formula & space group & case & method & remark & result & experiment \\
\hline
HgSiN2 & P3m1, trigonal & (11-20)-oriented surface, slab thickness = 6.3 Å & DFT-LDA & doubtful: it includes the strain energy of another functional's geometry & surface energy 0.59 J/m2 & - \\
Sc3Li2NaN3Cl3 & Cm, monoclinic & - & PET-MAD-S 1.6 (machine-learned potential) & - & bulk modulus 69 GPa & - \\
β-tin(IV) nitride & - & (0001)-oriented surface, slab thickness = 5.2 Å & PBE+D3 & - & work function 5.67 eV & - \\
NbZrN2 & P3m1, trigonal & neutral zirconium vacancy defect (Vac_Zr), vs. pure elements, 36 atoms/cell & PET-OMat-S (machine-learned potential) & - & formation energy 2.01 eV & - \\
NbSeTe & P-3m1, trigonal & two-dimensional crystal, 2 monolayers & PBE+rVV10L & - & density of states within about 0.2 eV of the Fermi level 0.992 states/eV per atom & - \\
Si3GeO8 & P3m1, trigonal & - & DFT (PBEsol) & - & formation energy -2.42 eV/atom & - \\
ZnMg2Be2O5 & Imm2, orthorhombic & - & DFT (PBEsol) & - & mean distance from Mg to its 4 nearest neighbours 1.950 Å & - \\
Fe2CoPt2Mn3 & C2/m & - & r2SCAN meta-GGA & - & net magnetic moment 2.48 μB/atom & - \\
Sn2Zn2Ni3 & C2/m, monoclinic & - & DFT (PBEsol) & - & lattice constant a 11.83 Å; lattice constant b 3.984 Å; lattice constant c 4.890 Å; density 8.142 g/cm³; mean distance to the nearest neighbour 2.461 Å; β of the conventional cell 105.6 ° & - \\
ZnSe (zinc(II) selenide) & - & (110)-oriented film, around 8 angstroms thick, outermost selenium swapped out for tellurium & DFT (PBEsol) & - & mean distance to the nearest neighbour 2.433 Å; height between the outermost atoms 6.896 Å; distance from a replaced site to the nearest atom of the rest of the film 2.534 Å & - \\
PtCo & - & (11-20)-oriented film, approximately 8 Å thick, {110} in cubic notation & r2SCAN meta-GGA & - & work function 4.78 eV & - \\
GeO (germanium(II) oxide) & - & two-dimensional crystal & DFT-LDA & doubtful & hole mass (harmonic mean over directions) 2.922 m_e & - \\
SnSi3 & P2/m & P substituting for Si (next to 2 Si and 2 Sn), 8.33% P & r2SCAN meta-GGA & - & lattice constant a 5.605 Å; lattice constant b 4.030 Å; lattice constant c 8.177 Å; mean distance from the doped site to its 4 nearest neighbours 2.478 Å; change in volume per atom -0.921 % & - \\
Ni2Ge & Pnma & (010) surface, 5.8 Å film & r2SCAN meta-GGA & - & work function 4.83 eV & - \\
PbSi5GeC5 & Cm, monoclinic & - & PET-MAD-S 1.6 (machine-learned potential) & - & bulk modulus 154 GPa & - \\
rock-salt ScN & Fm-3m & (001) surface, 4.5 Å film & DFT (PBEsol) & doubtful: it includes the strain energy of another functional's geometry & surface energy 1.36 J/m2 & - \\
GaB5N5P & P3m1, trigonal & neutral boron vacancy defect (Vac_B) (site 1 of 5), 48 atoms/cell & DFT (PBE) & - & density of states within about 0.4 eV of the Fermi level 0.041 states/eV per atom & - \\
Mo2W & Fmmm, orthorhombic & (0 0 1)-oriented surface, slab thickness = 13.3 Å & optB88-vdW & - & calculated band gap 0.00 eV & - \\
InSc4N5 & I4/m, tetragonal & - & WC & - & calculated widest gap near the Fermi level 0.909 eV; calculated gap between filled and empty levels 0.909 eV & - \\
GaInSSe & R3m, rhombohedral & two-dimensional crystal, 2 monolayers & HSE06@PBE & doubtful: the k-points may have missed a band edge, or a crossing of bands & ionization energy 6.31 eV & - \\
marcasite iron ditelluride & Pnnm, orthorhombic & (0 0 1)-oriented surface, slab thickness = 5.8 Å & DFT (PBE) & doubtful & mean distance to the nearest neighbour 2.406 Å; distance between the film's outermost nuclei 3.866 Å; shortest distance between two atoms 2.357 Å & - \\
Pd5CoI2 & I4/mmm, tetragonal & two-dimensional crystal, 2 monolayers & DFT-LDA & - & work function 4.58 eV & - \\
TaV4 & C2/m & (110) surface, 12.2 Å film & DFT (PBE) & - & surface energy 2.45 J/m2 & - \\
HfNbCN & P3m1 & (11-20) surface, 7.7 Å film & DFT (PBEsol) & - & calculated band gap 0.00 eV & - \\
CrSi & P213 & (001) surface, 6.8 Å film & DFT (PBE) & doubtful & work function 4.38 eV & CrSi (P213): work function = 3.47 eV (298 K) \\
GaScO3 & R32, rhombohedral & - & MACE-MPA-0 (machine-learned potential) & - & elastic constant C44 68.35 GPa; highest zone-centre vibration of the computed cell 628.1 cm⁻¹; Poisson's ratio (Hill average) 0.311; longitudinal speed of sound in a polycrystal 7.536 km/s; transverse speed of sound in a polycrystal 3.943 km/s; elastic Debye temperature 590.6 K & - \\
MgZnO2 & Cmmm & (100) surface, 7.8 Å film & DFT (PBE) & - & work function 5.32 eV & - \\
silicon-I & - & (1 1 1)-oriented surface, H-terminated 6.3 Å slab & PBE0@PBE & - & ionization energy 5.62 eV & - \\
1T-HfS2 & P-3m1 & under +3% of biaxial strain in the (0001) plane & vdW-DF-C09 & - & calculated widest gap near the Fermi level 0.899 eV; calculated gap between filled and empty levels 0.899 eV & unstrained HfS2 (P-3m1): band gap = 1.96 eV \\
hexagonal SnNi3 & - & (0001)-oriented surface, slab thickness = 6.3 Å & DFT (PBE) & - & work function 4.54 eV & - \\
ZrTe2 (zirconium ditelluride) & P-3m1, trigonal & neutral tellurium vacancy defect (Vac_Te), 27 atoms/cell & DFT-LDA & - & density of states within about 0.4 eV of the Fermi level 0.427 states/eV per atom & - \\
MoZr2HfB8 & Pmmm, orthorhombic & - & TPSS & - & density of states within about 0.4 eV of the Fermi level 0.240 states/eV per atom & - \\